orthorhombic GaAl4P5 in Imm2 by HSE -> energy of formation -0.69 eV/atom
trigonal MgBeBN in P-3m1 by r2SCAN with the coupling to phonons -> Sommerfeld coefficient γ in r2SCAN 1.32 mJ/(mol K²)
Ga4Ge3SiO8N4 in P2, temperature: 300, bands: hse06, carriers: electrons, doping: 19 by r2SCAN's bands fitted to HSE06's (with spin-orbit coupling) -> band gap of the bands used, in HSE06 with spin-orbit coupling 4.02 eV
hexagonal Ag8Nb9S17F in P63mc by HSE -> calculated band gap 0.23 eV
monoclinic Ti3Sn11O7 in C2/m by Meep, on r2SCAN -> wire-grid extinction ratio at 365 nm 21.0 dB, wire-grid transmittance at 365 nm 73 %
AgGaAl in P3m1, spin-orbit: if heavy by anisotropic Eliashberg theory in r2SCAN -> superconducting temperature by anisotropic Eliashberg theory in r2SCAN, with any correction for spin-orbit coupling 1.1 K
monoclinic HgBe4I10 in C2/m by r²SCAN -> energy of formation -0.59 eV/atom
triclinic Ca4Al3CrSiBO14 in P1 by r2SCAN+U, with HSE06's ε∞ -> static permittivity 10.1
(031) orthorhombic Ru5Si3 surface in Pbam by r²SCAN -> surface energy 2.34 J/m2
tetragonal Li2HgSnTe4 in I-42m by HSE06+D3 -> energy of formation -0.55 eV/atom
trigonal Y2NBr2 in P-3m1 by r²SCAN -> shear modulus 19 GPa, Young's modulus 48 GPa
orthorhombic LaSiP2F in Pca21 by r²SCAN -> volume 19.5 Å³/atom